First-principles data

When AuAg2Sn [P4/mmm] is calculated with PET-OMat-S (machine-learned potential), the VRH shear modulus G is 11.21 GPa, the VRH Young's modulus is 32.10 GPa, the c11 is 94.30 GPa, the c12 is 81.42 GPa, the c13 is 65.18 GPa and the c33 is 97.92 GPa.
When Ce2Fe3CoP4 [C222] is calculated with r2SCAN, the VRH shear modulus G is 93.26 GPa, the VRH Young's modulus is 230.1 GPa, the highest phonon frequency at q = 0 for the cell used in the calculation is 442.2 cm⁻¹, the VRH Poisson's ratio is 0.234, the polycrystalline longitudinal sound velocity is 6.165 km s⁻¹ and the aggregate shear-wave velocity V_S is 3.635 km s⁻¹.
When Ni5AgSn2 [Amm2] is calculated with MACE-MPA-0 (machine-learned potential), the VRH shear modulus G is 48.66 GPa, the VRH Young's modulus is 130.9 GPa, the VRH Poisson's ratio is 0.345, the polycrystalline longitudinal sound velocity is 4.633 km s⁻¹, the aggregate shear-wave velocity V_S is 2.256 km s⁻¹ and the θ_D^el is 314.1 K.
When BaSe3 [Cmcm] is calculated with PET-OMAD-S (machine-learned potential), the VRH shear modulus G is 7.98 GPa, the VRH Young's modulus is 21.14 GPa, the VRH Poisson's ratio is 0.324, the polycrystalline longitudinal sound velocity is 2.531 km s⁻¹, the aggregate shear-wave velocity V_S is 1.292 km s⁻¹ and the θ_D^el is 135.1 K.
We ran MACE-MPA-0 (machine-learned potential) on TiNbSb [I4mm] and found that its VRH shear modulus G is 68.97 GPa, its VRH Young's modulus is 179.1 GPa, its c11 is 207.9 GPa, its c12 is 133.0 GPa, its c13 is 94.67 GPa and its c33 is 272.4 GPa.
When SrYAu2Zn2 [P-3m1] is calculated with PET-OMat-S (machine-learned potential), the VRH shear modulus G is 17.29 GPa, the VRH Young's modulus is 47.11 GPa, the c11 is 98.48 GPa, the c12 is 64.51 GPa, the c13 is 40.36 GPa and the c33 is 59.07 GPa.
When TiNb2Al9 [P-3m1] is calculated with PET-OMAD-S (machine-learned potential), the VRH shear modulus G is 52.78 GPa, the VRH Young's modulus is 136.4 GPa, the highest phonon frequency at q = 0 for the cell used in the calculation is 330.8 cm⁻¹, the mixing energy relative to TiAl3 and NbAl3 in the Pm-3m structure is -4.103 meV per atom, the VRH Poisson's ratio is 0.292 and the polycrystalline longitudinal sound velocity is 6.503 km s⁻¹.
We ran rVV10 on La3H2FCl6 [Cm] and found that its VRH shear modulus G is 17.55 GPa, its VRH Young's modulus is 44.32 GPa, its highest phonon frequency at q = 0 for the cell used in the calculation is 1092 cm⁻¹, its mixing energy relative to LaHCl2 and LaFCl2 in the R3m structure is 1.718 meV per atom and its VRH Poisson's ratio is 0.263.